{"formula": "Ag2Zn5Al", "sg": "Pbam", "case": "+3% biaxial strain in the (010) plane", "xc": "GGA-PBEsol", "volume [Å³ per atom]": 15}
{"formula": "SnGe₅SeTe₅", "sg": "No. 8", "case": "uniaxial strain ε = +1.5% along [001]", "xc": "r²SCAN", "volume [Å³ per atom]": 28}